- orthorhombic Ba2IrRuIn4 (space group #38): DFT (r2SCAN) (remark: doubtful) lattice constant c 11.76 Å
- hexagonal YAuO2 (space group #194), +1.5% [11-20] uniaxial strain: DFT (PBEsol) lattice constant c 11.91 Å, density 8.102 g/cm³, mean distance to the nearest neighbour 2.069 Å, shortest distance from Y to its first shell of neighbours 2.262 Å, longest distance from Y to its first shell of neighbours 2.276 Å, mean transverse strain -0.371 %